1. Ti₂Sn in P6₃/mmc, #194: TPSS calculated VBM–CBM gap 0.00 eV
2. ordered Sn₀.₅Si₀.₅O₂ in Cmmm, #65, uniaxial strain ε = +1% along [100]: HSE06@PBE calculated VBM–CBM gap 3.57 eV
3. Li₂AsCl in P6̄m2, #187, at a pressure of 4 GPa: DFT (LDA) calculated VBM–CBM gap 0.00 eV
4. In2GaYN4 in Pm, +2% uniaxial strain along [001]: GW (G₀W₀@PBE) calculated VBM–CBM gap 1.12 eV